Fe2O5As (C2/c, #15) was studied in r2SCAN+U, where its mass density equals 4.59 g/cm³ and its decomposition energy ΔE_d (compound minus competing phases) equals 29 meV atom⁻¹. Within hybrid DFT (HSE06), Ba3ZnON2 (P4/mmm) is found to have a magnetic moment of 0.0 μB/atom. Within r2SCAN+U, TiCoAc2O6 (Fm-3m, #225) is found to have a mass density of 8.58 g/cm³ and a decomposition energy ΔE_d (compound minus competing phases) of -37 meV atom⁻¹. AgNaO2 (C2/c, #15) was studied in hybrid DFT (HSE06), where its calculated bandgap equals 1.9 eV. Within r2SCAN+rVV10, BeBrF (P-62m, #189) is found to have a magnetic moment of 0.0 μB/atom. Within r2SCAN+rVV10, YCuZnAs2 (P3m1) is found to have a V/N of 19 Å³/atom. Be3Al2Si5C8 (P3m1) (no spin) was studied in DFT (r2SCAN), where its V/N equals 10 Å³/atom. Zn2Zr7Te2 (Imm2, #44) was studied in DFT (r2SCAN), where its magnetic moment equals 0.0 μB/atom.